Calculated properties

## monoclinic Hf3 S16 Sn4 Zr1 (P2/m)
r2SCAN results
mean electron mass: 0.25 m_e

## tetragonal Cu1 Fe1 Mg1 Mo1(110) surface (P4mm), 5.6 Å thick film
PBEsol results
density of states within about 0.2 eV of the Fermi level: 1.099 states/eV per atom
spin polarisation near the Fermi level: -23.45 %
largest spin moment on one atom: 2.710 μB